Calculated properties

Crystal & Space group & Theory & Remark & ΔH$_{mix}$ relative to TiNbMoGa (P4mm) and ScNbMoGa (P4mm) [meV/atom] \\
\hline
Sc$_{2}$TiNb$_{3}$Mo$_{3}$Ga$_{3}$ & Cmm2, #35 & DFT (LDA) & doubtful: it includes the strain energy of another functional's geometry & 4.730 \\